Task: estimate the r2SCAN meta-GGA result for rock-salt TmN(210) (TmN-terminated, with TmN beneath).
Answer: surface energy 1.94 J/m²